Computed values

transition-state theory on optB88-vdW//r2SCAN+rVV10 gives the reaction [C2H5S]* + HfCl4 → Cl* + [C2H5S]HfCl3* at a full inhibitor layer of diethyl sulfide (bound by Et2S → C2H5S* + C2H5*; 2.7 per nm²) on clean W(110) (at a gas pressure of 10 Pa, in a 1.48 nm² simulation cell) (remark: not checked against measurements; an unconfirmed saddle; the product can fall back, so it assumes a further step that takes 1 s; the separated products may be too high; with estimated vibrations) a log10 of the net turnover frequency in s⁻¹ at 150 °C, neglecting competing reactions of -8.6, a log10 of the net turnover frequency in s⁻¹ at 250 °C, neglecting competing reactions of -9.6 and a log10 of the net turnover frequency in s⁻¹ at 350 °C, neglecting competing reactions of -10.3. transition-state theory on HSE06-D3(BJ)//r2SCAN+rVV10 predicts that the reaction Si(nBu)(OH)3 → C4H11O3Si* + H* (by O-H scission, opening one of the surface's Si-O bonds; Si(nBu)(OH)3 = butyltrihydroxysilane) on methylated amorphous SiO2 (a model of SiOCH), with 2.8 Si-CH3 and 1.4 OH per nm² (1.45 nm² cell, gas at 10 Pa) (remark: r2SCAN+rVV10 missed its lab check on sticking probabilities; one patch of a glass that a learned potential made; the product can fall back, so it assumes a further step that takes 1 s; the slab may have a lower form) has a log10 of the net turnover frequency in s⁻¹ at 150 °C, neglecting competing reactions of 1.1, a log10 of the net turnover frequency in s⁻¹ at 250 °C, neglecting competing reactions of -1.1, a log10 of the net turnover frequency in s⁻¹ at 350 °C, neglecting competing reactions of -3.4 and a log10 of the net turnover frequency in s⁻¹ at 450 °C, neglecting competing reactions of -5.0. transition-state theory on r2SCAN+rVV10 gives the reaction Hf(MeCp)2Me(OMe) → Hf(MeCp)2(OMe)* + Me* (Hf(MeCp)2Me(OMe) = methoxo(methyl)bis(methylcyclopentadienyl)hafnium) at a full inhibitor layer of ethanol (bound by EtOH → C2H5O* + ½ H2; 4.7 per nm²) on bare Cu(111) (1.48 nm² cell, gas at 10 Pa) (remark: not checked against measurements; a product has no bond to the surface, and might desorb; no saddle was found; the inhibitors move aside, over an unknown barrier; the product can fall back, so it assumes a further step that takes 1 s; the products lie above the transition state; with estimated vibrations) a log10 of the net turnover frequency in s⁻¹ at 150 °C, neglecting competing reactions of -23.2, a log10 of the net turnover frequency in s⁻¹ at 250 °C, neglecting competing reactions of -21.7 and a log10 of the net turnover frequency in s⁻¹ at 350 °C, neglecting competing reactions of -20.7. transition-state theory on HSE06-D3(BJ)//r2SCAN+rVV10 gives the reaction C6H13S* + H* → HexSH at a full inhibitor layer of hexanethiol (bound by HexSH + OH* → C6H13S* + H2O; 4.5 per nm²) on amorphous Al2O3 with 7.2 OH per nm² (1.11 nm² cell) (remark: r2SCAN+rVV10 missed its lab check on layers' densities and losses; one patch of a glass that a learned potential made; the slab has a lower form) a log10 of the net turnover frequency in s⁻¹ at 150 °C, neglecting competing reactions of 1.1, a log10 of the net turnover frequency in s⁻¹ at 250 °C, neglecting competing reactions of 4.0, a log10 of the net turnover frequency in s⁻¹ at 350 °C, neglecting competing reactions of 5.6 and a log10 of the net turnover frequency in s⁻¹ at 450 °C, neglecting competing reactions of 6.7.